GGA-PBE gives a slab cut parallel to the (110) plane of NiRu (thickness ≈ 9 Å, indexed as {100} in the underlying cubic cell, Fe substituted for the outermost Ru) a vacuum work function of 4.49 eV. GGA-PBEsol predicts that B1 barium oxide (110) (6.0 Å slab) has an electron affinity of 1.65 eV. Experiment gives BaO (Fm-3m) an electron affinity of 1.3 eV. GGA-PBEsol gives the (100) surface of Mn2Sb (P4/nmm) (5.8 Å film) (remark: not the ground state) a density of states N(E) averaged over approximately E$_F$ ± 0.2 eV of 0.916 states/eV per atom, a spin polarisation near the Fermi level of -13.65 % and a maximum local spin moment of 3.634 μB. GGA-PBE gives Ta2VB6 (R-3m) a B$_0$ of 294 GPa. LDA+SOC gives cesium hexachloropalladate(IV) (Fm$\bar{3}$m) (remark: doubtful) a hole eff. mass (directional harmonic avg.) of 1.877 m0. GGA-PBE gives Cd$_3$Li$_4$P$_4$Zn (P$\bar{4}$3m) a n$_e$ − n$_o$ of 0.000. PET-MAD-S 1.6 (machine-learned potential) gives Bi$_3$Cl$_{12}$Y (Im$\bar{3}$m) a Hill shear modulus of 12.36 GPa, a Hill-averaged Young's modulus of 33.24 GPa, a frequency of the highest optical mode at Γ in the computed cell of 315.4 cm⁻¹ and a Poisson's ratio ν$_H$ in the Hill approximation of 0.345. DFT-LDA predicts that B substituting for C in Na2CO3 (C2/m) (25% B) (remark: doubtful: the moment doesn't fit the electron count, so bands are partly filled on this k-mesh) has a computed maximum gap around the Fermi energy of 3.718 eV and a computed gap between the highest occupied and lowest unoccupied levels of 0.000 eV. GGA-PBEsol predicts that In substituting for Sn (next to 3 Ge and 1 Sn) in Sn4SiGe3 (P3m1) (under +3% of biaxial strain in the (0001) plane (on the ordered crystal's own axes), 6.25% In) has a unit-cell edge length a of 4.414 angstrom, a cell length c of 13.99 angstrom, a mean dopant–neighbour distance over the 4 closest atoms of 2.684 angstrom and a relative variation of the volume per atom of 0.324 %. GGA-PBEsol predicts that AlGa$_{10}$P$_{12}$Sb (P1) has a V/N of 20.6 Å³/atom. r²SCAN predicts that a neutral zirconium-on-titanium antisite (site 1 of 2) in Si$_8$Ti$_3$Zr (Amm2) (36-site supercell) has a mean outward relaxation of the nearest neighbours around the defect of 0.054 angstrom and a maximum change in position of a host atom of 0.080 angstrom. GGA-PBE gives HfO$_4$Sn (100) (P$\bar{4}$2$_1$m) (9.7 Å slab) an IP of 7.84 eV. MACE-MPA-0+D3(BJ) (machine-learned potential) predicts that CdBiO2Br (P21/m) has an E$_f$ of -1.36 eV per atom. r²SCAN predicts that ε-titanium hydride (I4/mmm) has a density of states N(E) averaged over approximately E$_F$ ± 0.4 eV of 0.367 states/eV per atom. r²SCAN gives a neutral missing tellurium atom (site 1 of 2) in GaIn$_2$Te$_3$ (Immm) (30-site supercell) a density of states N(E) averaged over approximately E$_F$ ± 0.4 eV of 0.412 states/eV per atom. GGA-PBEsol gives Au$_4$Mn (110) (I4/m) (13.7 Å slab) a specific surface energy of 1.44 J/m^2.